| formula | case | theory | remark | result |
|---|---|---|---|---|
| Si(100)-(2×1), with one F on each dimer atom | etch step (*Si)2(*SiF)Si• + F2(g) → (*Si)2(*SiF)SiF + F(g) (the dangling bond taking F from F2), 1.18 nm² cell | r2SCAN+rVV10 | other bonds change too | zero-point vibrational energy correction to the overall reaction energy, separated reactants to separated products 0.01 eV |
| otherwise uncovered silicon (001) surface with 2×1 periodicity | reaction H* + Cl* → HCl(g) (recombinative desorption) at neighbouring atoms of two dimers in one row (Si-H and Ge-Cl), periodic surface cell, 2.36 nm² | r2SCAN+rVV10 | a state with two lone dangling bonds may have a lower, spin-polarized form | difference in zero-point energy between the separated products and the reactant state (products minus reactant) -0.08 eV |